Ca<sub>3</sub>ZrPd<sub>4</sub> in No. 123, Nb<sub>Zr</sub> center, on 1 of 4 sublattice sites | HSE06 | density of states within about 0.4 eV of the Fermi energy 0.373 states/eV per atom
IrAl<sub>3</sub> in No. 194, In<sub>Al</sub> center (3-fold site), doped with 4.17% indium | HSE06 | density of states within about 0.4 eV of the Fermi energy 0.162 states/eV per atom
YRuAl11 in P-1, neutral Y-on-Al antisite (next to 10 Al), 26-atom cell | mBEEF | density of states within about 0.4 eV of the Fermi energy 0.403 states/eV per atom
Co2Pd7Ni5 in P3m1, Au substituting for Ni (site 5 of 5), 20% Au | r2SCAN | density of states within about 0.4 eV of the Fermi energy 0.981 states/eV per atom | near-E<sub>F</sub> spin polarization -61.57 % | net spin magnetisation per cell 9.551 μ_B | maximum atom-resolved spin moment 2.215 μ_B
RhCoNiAl<sub>3</sub> in No. 156, In<sub>Al</sub> center (next to 6 Al, 3 Co, 2 Ni and 3 Rh), doped with 5.56% indium | HSE06 | density of states within about 0.4 eV of the Fermi energy 0.214 states/eV per atom | near-E<sub>F</sub> spin polarization 23.91 % | maximum atom-resolved spin moment 1.613 μ_B
In<sub>2</sub>BPAs<sub>2</sub> in No. 44 | HSE06 | density of states within about 0.4 eV of the Fermi energy 0.018 states/eV per atom
Ba<sub>5</sub>RhAu<sub>2</sub> in No. 55 | r2SCAN+SOC | density of states within about 0.4 eV of the Fermi energy 0.682 states/eV per atom
Ta<sub>3</sub>TiC<sub>3</sub>Si in No. 8, neutral Ti<sub>Ta</sub> center (site 3 of 3), simulation box of 24 atoms | PBEsol | density of states within about 0.4 eV of the Fermi energy 0.326 states/eV per atom
Ca<sub>4</sub>MgAg in No. 123, Au<sub>Ag</sub> center, on 1 of 4 sublattice sites | HSE06 | density of states within about 0.4 eV of the Fermi energy 0.732 states/eV per atom
Sn<sub>4</sub>Bi<sub>2</sub>P in No. 166, neutral Sn<sub>i</sub> center, simulation box of 28 atoms | PBEsol | density of states within about 0.4 eV of the Fermi energy 0.437 states/eV per atom
SrPd<sub>2</sub>InSi in No. 129, neutral Pd<sub>i</sub> center, simulation box of 30 atoms | r2SCAN-L | density of states within about 0.4 eV of the Fermi energy 0.500 states/eV per atom
L12 VCo<sub>3</sub>, Hf<sub>V</sub> center, on 1 of 8 sublattice sites | LDA | density of states within about 0.4 eV of the Fermi energy 1.106 states/eV per atom
LuScMn2Ru2Si4 in C222 | optB88-vdW | density of states within about 0.4 eV of the Fermi energy 0.532 states/eV per atom | near-E<sub>F</sub> spin polarization -10.52 % | maximum atom-resolved spin moment 2.510 μ_B
V2PdCu in P4/mmm, neutral Cu vacancy, 32-atom cell | AM05 | density of states within about 0.4 eV of the Fermi energy 1.071 states/eV per atom
Co<sub>2</sub>Ga<sub>2</sub>Sn in No. 164 | LDA | density of states within about 0.4 eV of the Fermi energy 0.754 states/eV per atom
L12 VRh<sub>3</sub>, Fe<sub>V</sub> center, doped with 25% iron | LDA+SOC | density of states within about 0.4 eV of the Fermi energy 0.877 states/eV per atom | net spin magnetisation per cell 3.574 μ_B | maximum atom-resolved spin moment 2.888 μ_B | maximum absolute m<sub>orb</sub> over all atomic sites 0.062 μ_B